HSE06 hybrid DFT predicts that AgCu3 (space group P4/mmm) has a computed band gap of 0.0 eV.
r2SCAN meta-GGA gives Sr2IrNiGa4 (space group Pm) a computed band gap of 0.0 eV.
r2SCAN+D3(BJ) gives a sheet of ZrSnS4 (space group Cm) (1 layer) a computed band gap of 0.7 eV.
HSE06 hybrid DFT predicts that the (110) face of ScAg2Zn (space group P4mm) (film thickness 9.4 Å) has a computed band gap of 0.0 eV.
HSE06 hybrid DFT predicts that LiCaSn (space group P-6m2) has a computed band gap of 0.0 eV.
DFT-LDA gives the (010) face of CdZn4Se4Te (space group Imm2) (film thickness 6.2 Å) a computed band gap of 1.1 eV.
DFT-LDA gives Sc3FeC4 (space group Immm) a computed band gap of 0.0 eV. In the lab, it shows a band gap of 0 eV (a metal, no gap).
HSE06 hybrid DFT predicts that the (001) face of TiCuB (space group Cmcm) (film thickness 7.5 Å) has a computed band gap of 0.0 eV.
PBEsol+DMFT predicts that the (11-20) face of Co2NiCu (space group P3m1) (film thickness 3.7 Å) has a computed band gap of 0.0 eV.
r2SCAN meta-GGA predicts that the (001) face of Pt6Cu5As (space group Immm) (film thickness 5.9 Å) has a computed band gap of 0.0 eV.
r2SCAN meta-GGA predicts that the (10-11) face of Sc4S (space group R-3m) (film thickness 8.8 Å) has a computed band gap of 0.0 eV.
HSE06 hybrid DFT predicts that the (001) surface of Sr3In2P4 (space group Pnnm) (4.3 Å film) has a computed band gap of 1.6 eV.
HSE03 predicts that the (100) face of VO2 (space group I4/m) (film thickness 15.0 Å) (remark: doubtful) has a computed band gap of 0.3 eV. In the lab, bulk VO2 (P21/c) shows a band gap of 0.6 eV (298 K).
HSE06 hybrid DFT predicts that Y2Sc2BiTe3 (space group Cmmm) has a computed band gap of 0.0 eV.
PBEsol+U+SOC predicts that SrFeRuO6 (space group P312) has a computed band gap of 0.0 eV.
r2SCAN-L predicts that Zr4Ta4Rh (space group I4/mmm) has a computed band gap of 0.0 eV.
rVV10 gives Ba5SrS3I6 (space group Cm) a computed band gap of 2.5 eV.
DFT (PBEsol) gives the (010) face of MgCdSSe (space group Pm) (film thickness 10.4 Å) a computed band gap of 2.1 eV.
SOGGA gives the (100) surface of Hf2CuIn (space group I4/mmm) (11.0 Å film) a computed band gap of 0.0 eV.
r2SCAN meta-GGA gives the (100) surface of Ag4TeO5 (space group I4/m) (12.4 Å film) a computed band gap of 0.0 eV.
HSE06 hybrid DFT predicts that the (110) face of PtGe2 (space group Pnnm) (film thickness 4.2 Å) has a computed band gap of 0.0 eV. When bulk PtGe2 (Pnnm) is measured, the band gap is 0 eV (metallic, no gap).
WC predicts that a (111) thin film of MoO2 (~8 Å thick, outermost O replaced by S) has a computed band gap of 0.0 eV.
HSE06 hybrid DFT gives SnHgS2 (space group P-1) a computed band gap of 0.0 eV.
r2SCAN meta-GGA predicts that the (11-20) surface of KScSeTe (space group R3m) (4.1 Å film) has a computed band gap of 2.4 eV.
r2SCAN meta-GGA predicts that a (110) thin film of HgZnS2 (~8 Å thick, indexed on the ordered crystal's axes, outermost S replaced by Te) has a computed band gap of 1.7 eV.
DFT (PBEsol) gives the (101) surface of Co5Ga4Al (space group P4/mmm) (8.3 Å film) a computed band gap of 0.0 eV.
HSE06 hybrid DFT gives the (010) face of V3Cu (space group Cmmm) (film thickness 3.9 Å) a computed band gap of 0.0 eV.
TASK predicts that the (11-20) face of InAl3BAs5 (space group R3m) (film thickness 7.9 Å) has a computed band gap of 1.6 eV.
SCAN gives the (10-10) face of NaIrS2 (space group P-3m1) (film thickness 6.3 Å) a computed band gap of 0.5 eV.
HSE06 hybrid DFT gives Ca2LaTaO6 (space group C2/m) a computed band gap of 5.0 eV.
HISS+SOC predicts that a (001) thin film of TiPt4 (~14 Å thick, indexed on the ordered crystal's axes, outermost Pt replaced by Ni) has a computed band gap of 0.0 eV.
HSE06 hybrid DFT gives the (010) surface of ScPd6Ga2 (space group C2/m) (9.0 Å film) a computed band gap of 0.0 eV.